Fe6O(PO4)4(OH)2·H2O in C2, #5 by r²SCAN+U → density 3.61 g cm⁻³, energy above the lowest-energy combination of other phases 14 meV/atom; vs measured: Fe3(PO4)2(OH)2 (barbosalite, P21/c): density = 3.6 g/cm³